PBEsol on r2SCAN+rVV10 geometries run on free-standing ZrO2 slab (parent phase: monoclinic P21/c, orientation: (-101), cation layers: 8), adsorbate density 3 HF/35 Å² on each face (remark: not checked against measurements; sensitive to the arrangement of H) finished: absolute difference in E_vac between the top and bottom surfaces = 0.00 eV
r2SCAN on r2SCAN+rVV10 geometries run on free-standing HfO2 slab (parent phase: monoclinic P21/c, orientation: (001), cation layers: 6), adsorbate density 2 H2O/26 Å² on each face (remark: not checked against measurements; sensitive to the arrangement of H) finished: absolute difference in E_vac between the top and bottom surfaces = 0.01 eV
r2SCAN on r2SCAN+rVV10 geometries run on free-standing Hf0.5Zr0.5O2 slab (parent phase: monoclinic P21/c, orientation: (001), cation layers: 6), Hf/Zr alternating plane by plane, after adsorption of 2 NH3 per side per 27 Å² cell (remark: not checked against measurements; sensitive to the arrangement of H) finished: absolute difference in E_vac between the top and bottom surfaces = 0.18 eV